Simulation summary

DFT-PBEsol predicts that the band of the antisymmetric deformation of SiH3 bonded to O (2 modes per cell) at the reacting site after the step O-H* + SiH3(NiPr2) → O-SiH3* + HNiPr2 on a-SiO2 with 4.1 surface OH sites per nm² (A_cell = 1.5 nm²) (remark: not checked against measurements; one small patch, and a learned potential made the glass; the product may have lower forms; rough, from few k-points) has an in-plane IR intensity per cell (x + y) of 95 km/mol.